DFT (PBEsol) gives hexagonal GaInO3 a magnetization M of 0.00 μB/atom.

r2SCAN+rVV10 predicts that AlOsSb in Cmce has a V/N of 18.4 Å³ per atom.

Experimentally, Pt3Si (α, low-temperature, GePt3 type, C2/m) has a density of 17.56 g/cm³. DFT (r2SCAN) gives Pt3Si in I-4 a ρ_calc of 17.30 g/cm^3, a cohesive energy of the solid of 5.90 eV atom⁻¹ and a density of states at the Fermi level of 0.399 per eV per atom.

DFT (r2SCAN) predicts that Ir2RhCo3 in P-62m has a ρ_calc of 14.39 g/cm^3, a cohesive energy of the solid of 5.64 eV atom⁻¹ and a density of states at the Fermi level of 0.737 per eV per atom.

r2SCAN+U+rVV10 gives the Sr2CuO4(001) surface in P-1 a surface energy γ of 0.53 J/m².

DFT (r2SCAN) predicts that RuTeSe in P2_13 (elements: metals) has a lowest antisite pair formation energy of 5.14 eV.

DFT (r2SCAN) predicts that the Zr4HfGe3(411) surface in I4/mcm has a surface energy γ of 1.85 J/m².

DFT (r2SCAN) predicts that HfYKS4 in Cmcm has a V/N of 26.5 Å³ per atom.

DFT (r2SCAN) gives the Pt3Ni5(114) surface in Immm a surface energy γ of 1.82 J/m².

DFT (r2SCAN) gives neodymium iridate in P2_1 a ρ_calc of 9.30 g/cm^3, an energy relative to the most stable decomposition products of 81 meV/atom and a density of states at the Fermi level of 0.16 per eV per atom.

hybrid DFT (HSE06) gives AlMgCsH6 in Imma a calculated VBM–CBM gap of 4.62 eV.

DFT (r2SCAN) gives the Nb2SrSe4(010) surface in P2_12_12_1 (remark: may be polar) a surface energy γ of 0.99 J/m².

DFT (r2SCAN) predicts that Ga2Ti3N2 in P-3m1 has a bulk modulus K of 167 GPa.

r2SCAN+rVV10 predicts that Ge31NbTe8Se24 in R3m has a V/N of 24.3 Å³ per atom.

DFT (PBEsol) predicts that the Cd8V16C11(0001) surface in R-3m has an electron work function of 4.44 eV.

DFT (r2SCAN) gives Ir5Os2W5 in P2/m a bulk modulus K of 369 GPa.

DFT (PBEsol) gives the AlPtSi(111) surface in F-43m a surface energy γ of 1.30 J/m².

DFT (r2SCAN) predicts that Pd2NaSi2 in I4/mmm has a modulus of rigidity of 28 GPa and a modulus of elasticity of 76 GPa.

r2SCAN+rVV10 predicts that LiNa2Si2B6 in P-3m1 has a ρ_calc of 2.03 g/cm^3, an energy relative to the most stable decomposition products of 38 meV/atom and a cohesive energy of the solid of 4.79 eV atom⁻¹.

r2SCAN+rVV10 predicts that the In3Cd6Li3Te4Se8(102) surface in P-4 has a surface energy γ of 0.54 J/m².

rev-vdW-DF2 predicts that MgSiSeS2 in Cmc21 has a formation energy of -0.95 eV atom⁻¹.

r2SCAN+rVV10 predicts that V4Li3O12 in P-1 has a magnetization M of 0.00 μB/atom.

DFT (r2SCAN) gives the (110) surface of CsBiO2 in C2/c a surface energy γ of 0.21 J/m².

DFT (r2SCAN) predicts that the BiY3S6(110) surface in Ia-3 has a surface energy γ of 0.63 J/m².